Simulation summary

When an Al atom (bonded to 5 O at 1.82 to 1.97 Å; 1.6 Å from the defect's centre; 0.1 Å into the amorphous HfO2 from the interface) at an O vacancy (charge +1; spin moment 1 μB; 1.7 Å into the amorphous HfO2 from the interface) in a stack of non-crystalline HfO2 layer over a non-crystalline Al2O3 underlayer is calculated with PBEsol ΔSCF on HSE06 geometries (remark: atoms' shifts narrowly missed their lab check; one small model of the interface; includes a wider rearrangement of the stack; the carrier is trapped on other atoms nearby; the frozen core made Al's shifts 12% off in test molecules; the band offset between the layers probably has the wrong sign), the Al 2p ΔBE (initial-state part, ref. mean BE inside a-Al2O3 without the defect) is 0.69 eV and the total minus initial-state Al 2p BE shift, both measured from the mean line inside the amorphous Al2O3 with the defect absent is -0.29 eV.